DFT results

With HSE06 + Boltzmann transport with a constant relaxation time, we obtain for CaAu2Ge2 in I4/mmm (r2SCAN lattice parameters and atomic positions) (remark: the same calculation in r2SCAN missed its lab check on Hall coefficients for a constant mean free path) a weak-field ordinary Hall coefficient at 295 K with the magnetic field along the a axis of 0.964 ×10⁻¹⁰ m³/C, a 295 K low-field ordinary Hall coefficient (B along c, electrons negative, holes positive) of -0.406 ×10⁻¹⁰ m³/C and an ordinary RH at 295 K (low-field limit, directional average, negative if electron-like) of 0.507 ×10⁻¹⁰ m³/C.
With r²SCAN with spin–orbit coupling + Boltzmann transport with a constant mean free path, we obtain for Zr5ZnSb3 in P6_3/mcm (r2SCAN lattice parameters and atomic positions) (remark: the same calculation in r2SCAN missed its lab check) a weak-field ordinary Hall coefficient at 295 K with the magnetic field along the a axis of 8.78 ×10⁻¹⁰ m³/C, a 295 K low-field ordinary Hall coefficient (B along c, electrons negative, holes positive) of -22.1 ×10⁻¹⁰ m³/C and an ordinary RH at 295 K (low-field limit, directional average, negative if electron-like) of -1.50 ×10⁻¹⁰ m³/C.
Calculations on LuRh3B2 in P6/mmm (r2SCAN lattice parameters and atomic positions) with PBEsol + Boltzmann transport with a constant relaxation time (remark: the same calculation in r2SCAN missed its lab check on Hall coefficients for a constant mean free path; may not be converged; so anisotropic that a polycrystal's value can lie far from the mean) yield a weak-field ordinary Hall coefficient at 295 K with the magnetic field along the a axis of 1.65 ×10⁻¹⁰ m³/C, a 295 K low-field ordinary Hall coefficient (B along c, electrons negative, holes positive) of -0.131 ×10⁻¹⁰ m³/C and an ordinary RH at 295 K (low-field limit, directional average, negative if electron-like) of 1.06 ×10⁻¹⁰ m³/C.
With PBEsol + Boltzmann transport with a constant mean free path, we obtain for PtPb2 in I4/mcm (r2SCAN structure) (remark: the same calculation in r2SCAN missed its lab check; the mean Hall coefficient's sign depends on the scattering that is assumed) a weak-field ordinary Hall coefficient at 295 K with the magnetic field along the a axis of 1.04 ×10⁻¹⁰ m³/C, a 295 K low-field ordinary Hall coefficient (B along c, electrons negative, holes positive) of -0.361 ×10⁻¹⁰ m³/C and an ordinary RH at 295 K (low-field limit, directional average, negative if electron-like) of 0.572 ×10⁻¹⁰ m³/C.
With LAK + Boltzmann transport with a constant mean free path, we obtain for tetragonal pentavanadium trisilicide (r2SCAN lattice parameters and atomic positions) (remark: the same calculation in r2SCAN missed its lab check; the mean Hall coefficient's sign depends on the scattering that is assumed) a weak-field ordinary Hall coefficient at 295 K with the magnetic field along the a axis of 1.96 ×10⁻¹⁰ m³/C, a 295 K low-field ordinary Hall coefficient (B along c, electrons negative, holes positive) of 0.975 ×10⁻¹⁰ m³/C and an ordinary RH at 295 K (low-field limit, directional average, negative if electron-like) of 1.63 ×10⁻¹⁰ m³/C.
With PBEsol + Boltzmann transport with a constant relaxation time, we obtain for Li in Fm-3m (r2SCAN structure) (remark: the same calculation in r2SCAN missed its lab check on Hall coefficients for a constant mean free path) an ordinary Hall coefficient for ωcτ ≪ 1 at 295 K (RH < 0 for electrons) of -1.22 ×10⁻¹⁰ m³/C.
Calculations on LiCu2Ge in Fm-3m (r2SCAN lattice parameters and atomic positions) with r²SCAN + Boltzmann transport with a constant mean free path (remark: this method missed its lab check) yield an ordinary Hall coefficient for ωcτ ≪ 1 at 295 K (RH < 0 for electrons) of 1.59 ×10⁻¹⁰ m³/C.
With r²SCAN + Boltzmann transport with a constant relaxation time, we obtain for ZrPtSi in Pnma (r2SCAN-optimized geometry with lattice parameters b < a < c) (remark: this method missed its lab check on Hall coefficients for a constant mean free path; the mean Hall coefficient's sign depends on the scattering that is assumed) a weak-field ordinary Hall coefficient at 295 K with the magnetic field along the a axis of -190 ×10⁻¹⁰ m³/C, an ordinary low-field Hall coefficient RH for B ∥ b at 295 K (negative for electrons) of 39.1 ×10⁻¹⁰ m³/C, a 295 K low-field ordinary Hall coefficient (B along c, electrons negative, holes positive) of 38.1 ×10⁻¹⁰ m³/C and an ordinary RH at 295 K (low-field limit, directional average, negative if electron-like) of -37.7 ×10⁻¹⁰ m³/C.
With PBEsol + Boltzmann transport with a constant relaxation time, we obtain for La2IrIn8 in P4/mmm (r2SCAN lattice parameters and atomic positions) (remark: the same calculation in r2SCAN missed its lab check on Hall coefficients for a constant mean free path; so anisotropic that a polycrystal's value can lie far from the mean) a weak-field ordinary Hall coefficient at 295 K with the magnetic field along the a axis of -2.55 ×10⁻¹⁰ m³/C, a 295 K low-field ordinary Hall coefficient (B along c, electrons negative, holes positive) of -4.77 ×10⁻¹⁰ m³/C and an ordinary RH at 295 K (low-field limit, directional average, negative if electron-like) of -3.29 ×10⁻¹⁰ m³/C.
Calculations on Nb2CP MAX phase (r2SCAN lattice parameters and atomic positions) with LAK + Boltzmann transport with a constant relaxation time (remark: the same calculation in r2SCAN missed its lab check on Hall coefficients for a constant mean free path) yield a weak-field ordinary Hall coefficient at 295 K with the magnetic field along the a axis of -2.94 ×10⁻¹⁰ m³/C, a 295 K low-field ordinary Hall coefficient (B along c, electrons negative, holes positive) of -1.61 ×10⁻¹⁰ m³/C and an ordinary RH at 295 K (low-field limit, directional average, negative if electron-like) of -2.50 ×10⁻¹⁰ m³/C.
Calculations on Zr5Rh2In4 in Pbam (r2SCAN-optimized geometry with lattice parameters c < a < b) with r²SCAN + Boltzmann transport with a constant relaxation time (remark: this method missed its lab check on Hall coefficients for a constant mean free path; so anisotropic that a polycrystal's value can lie far from the mean) yield a weak-field ordinary Hall coefficient at 295 K with the magnetic field along the a axis of -8.37 ×10⁻¹⁰ m³/C, an ordinary low-field Hall coefficient RH for B ∥ b at 295 K (negative for electrons) of -4.02 ×10⁻¹⁰ m³/C, a 295 K low-field ordinary Hall coefficient (B along c, electrons negative, holes positive) of -44.0 ×10⁻¹⁰ m³/C and an ordinary RH at 295 K (low-field limit, directional average, negative if electron-like) of -18.8 ×10⁻¹⁰ m³/C.
Calculations on NaTl-type LiIn (r2SCAN lattice parameters and atomic positions) with r²SCAN with spin–orbit coupling + Boltzmann transport with a constant mean free path (remark: the same calculation in r2SCAN missed its lab check; the lattice has imaginary phonons at 295 K in one or more functionals; the mean Hall coefficient's sign depends on the scattering that is assumed) yield an ordinary Hall coefficient for ωcτ ≪ 1 at 295 K (RH < 0 for electrons) of -4.24 ×10⁻¹⁰ m³/C.